non-crystalline In–Ga–Zn oxide with [In]:[Ga]:[Zn] = 1:1:2, O atom (bonded to 1 In, 1 Ga and 2 Zn; 2.84 Å from the defect) at interstitial H (charge -1; as H on metal; nearest metals Zn at 1.8 Å, Zn at 1.8 Å, Zn at 2.5 Å, Zn at 2.7 Å and In at 3.0 Å)
functional: DFT-r2SCAN
remark: such values missed their lab check; a learned potential made the glass; usually not the lowest form at this charge
¹⁷O quadrupolar coupling constant C_Q: 2.07 MHz
quadrupolar asymmetry: 0.56

amorphous Ga-Zn mixed oxide with a molar Ga-to-Zn ratio of 2:1, O atom (bonded to 3 Ga at 1.84 to 1.95 Å) (the lower in coupling of 2 such), quenched sample no. 4, free of defects
functional: r²SCAN with semicore states
remark: such values missed their lab check; a learned potential made the glass
¹⁷O quadrupolar coupling constant C_Q: 5.60 MHz

amorphous In-Ga oxide (In:Ga = 3:1), O atom (bonded to 4 In at 2.07 to 2.25 Å), defect-free, quenched sample 6
functional: r²SCAN with semicore states
remark: such values missed their lab check; a learned potential made the glass
¹⁷O quadrupolar coupling constant C_Q: 2.83 MHz

non-crystalline In–Ga–Zn oxide with [In]:[Ga]:[Zn] = 2:3:1, O atom (bonded to 3 Ga; 2.84 Å from the defect) at interstitial H (charge -1; as H on metal; nearest metals Ga at 1.7 Å, In at 2.2 Å, Ga at 2.8 Å, Zn at 2.9 Å and In at 3.0 Å)
functional: LAK on r²SCAN geometries
remark: such values missed their lab check; a learned potential made the glass; usually not the lowest form at this charge; includes a lasting rearrangement of the glass
¹⁷O quadrupolar coupling constant C_Q: 4.79 MHz

amorphous In-Zn mixed oxide with a molar In-to-Zn ratio of 2:1, O atom (bonded to 4 In; 3.50 Å from the defect) at interstitial H (charge +1; as a hydroxyl; nearest metals Zn at 2.5 Å, In at 2.6 Å, In at 2.6 Å, Zn at 2.7 Å and In at 2.8 Å)
functional: LAK on r²SCAN geometries
remark: such values missed their lab check; a learned potential made the glass; the sign means little, as η is near 1
¹⁷O quadrupolar coupling constant C_Q: -1.46 MHz

amorphous Ga-Zn mixed oxide with a molar Ga-to-Zn ratio of 1:2, O atom (bonded to 1 Ga and 3 Zn; 2.84 Å from the defect) at an O vacancy holding one H (charge -1; as H on metal; the missing O was bonded to 1 Ga and 3 Zn; nearest metals Zn at 1.8 Å, Zn at 1.9 Å, Zn at 1.9 Å, Ga at 2.3 Å and Zn at 3.2 Å)
functional: DFT-r2SCAN
remark: such values missed their lab check; a learned potential made the glass; metals trap two of the electrons, and in HSE06 such forms are almost never as stable as charge +1
¹⁷O quadrupolar coupling constant C_Q: 3.41 MHz
quadrupolar asymmetry: 0.89

amorphous In-Zn mixed oxide with a molar In-to-Zn ratio of 1:3, O atom (bonded to 4 Zn; 3.92 Å from the defect) at interstitial H (charge +1; as a hydroxyl; nearest metals Zn at 2.3 Å, Zn at 2.4 Å, In at 2.6 Å, In at 2.8 Å and In at 2.9 Å)
functional: LAK on r²SCAN geometries
remark: such values missed their lab check; a learned potential made the glass
¹⁷O quadrupolar coupling constant C_Q: -2.06 MHz

amorphous In-Ga-Zn oxide (In:Ga:Zn = 1:2:1), O atom (bonded to 1 In and 2 Ga; 2.74 Å from the defect) at an O vacancy holding one H (charge -1; as H on metal; the missing O was bonded to 1 In, 1 Ga and 1 Zn; nearest metals Ga at 1.8 Å, Zn at 2.1 Å, In at 2.6 Å, Zn at 3.0 Å and Ga at 3.2 Å)
functional: DFT-r2SCAN
remark: such values missed their lab check; a learned potential made the glass; it may ionize in a larger cell; metals trap two of the electrons, and in HSE06 such forms are almost never as stable as charge +1
¹⁷O quadrupolar coupling constant C_Q: 6.10 MHz
quadrupolar asymmetry: 0.41

amorphous In-Ga mixed oxide with a molar In-to-Ga ratio of 1:5, O atom (bonded to 1 In and 2 Ga; 2.99 Å from the defect) at an O vacancy (charge +2; the missing O was bonded to 2 Ga; nearest metals Ga at 2.7 Å, Ga at 2.7 Å, Ga at 2.9 Å, Ga at 2.9 Å and Ga at 3.4 Å)
functional: HSE06 on r²SCAN geometries
remark: such values missed their lab check; a learned potential made the glass; includes a lasting rearrangement of the glass
¹⁷O quadrupolar coupling constant C_Q: 4.17 MHz

amorphous In-Ga mixed oxide with a molar In-to-Ga ratio of 2:1, O atom (bonded to 1 In and 2 Ga at 1.89 to 2.14 Å), quenched sample no. 5, free of defects
functional: r²SCAN with semicore states
remark: such values missed their lab check; a learned potential made the glass
¹⁷O quadrupolar coupling constant C_Q: 4.75 MHz

amorphous In-Ga-Zn oxide (In:Ga:Zn = 2:1:3), O atom (bonded to 1 In, 1 Ga and 2 Zn; 3.94 Å from the defect) at an O vacancy holding two H (charge +2; as one H on metal and a hydroxyl; the missing O was bonded to 2 In and 2 Zn; nearest metals In at 2.1 Å, In at 2.2 Å, Zn at 2.6 Å, Zn at 3.1 Å and Zn at 3.2 Å)
functional: HSE06 on r²SCAN geometries
remark: such values missed their lab check; a learned potential made the glass
¹⁷O quadrupolar coupling constant C_Q: 3.33 MHz

non-crystalline In–Ga–Zn oxide with [In]:[Ga]:[Zn] = 5:1:6, O atom (bonded to 2 In, 1 Ga and 1 Zn; 3.08 Å from the defect) at an O vacancy holding one H (charge +1; as H on metal; the missing O was bonded to 2 In and 1 Ga; nearest metals Ga at 1.8 Å, In at 2.5 Å, In at 2.5 Å, Zn at 3.2 Å and In at 3.6 Å)
functional: LAK on r²SCAN geometries
remark: such values missed their lab check; a learned potential made the glass
¹⁷O quadrupolar coupling constant C_Q: 3.26 MHz

amorphous In-Ga mixed oxide with a molar In-to-Ga ratio of 1:1, O atom (bonded to 1 In and 3 Ga at 1.94 to 2.18 Å), quenched sample no. 6, free of defects
functional: LAK on r²SCAN geometries
remark: such values missed their lab check; a learned potential made the glass
¹⁷O quadrupolar coupling constant C_Q: 2.14 MHz

amorphous In-Zn oxide (In:Zn = 5:1), O atom (bonded to 3 In and 1 Zn; 3.16 Å from the defect) at interstitial H (charge +1; as a hydroxyl; nearest metals In at 2.5 Å, In at 2.6 Å, In at 2.7 Å, In at 2.8 Å and In at 3.2 Å)
functional: LAK on r²SCAN geometries
remark: such values missed their lab check; a learned potential made the glass
¹⁷O quadrupolar coupling constant C_Q: -2.06 MHz

amorphous In-Zn oxide (In:Zn = 1:1), O atom (bonded to 3 In and 1 Zn; 3.71 Å from the defect) at interstitial H (charge +1; as a hydroxyl; nearest metals Zn at 2.2 Å, In at 2.6 Å, In at 2.7 Å, In at 2.7 Å and In at 2.9 Å)
functional: DFT-r2SCAN
remark: such values missed their lab check; a learned potential made the glass
¹⁷O quadrupolar coupling constant C_Q: -2.15 MHz
quadrupolar asymmetry: 0.47

amorphous In-Ga-Zn oxide (In:Ga:Zn = 1:3:6), O atom (bonded to 3 In and 1 Zn; 3.44 Å from the defect) at interstitial H (charge +1; as a hydroxyl; nearest metals Ga at 2.5 Å, Zn at 2.6 Å, In at 3.0 Å, Zn at 3.0 Å and Zn at 3.1 Å)
functional: LAK on r²SCAN geometries
remark: such values missed their lab check; a learned potential made the glass
¹⁷O quadrupolar coupling constant C_Q: -2.57 MHz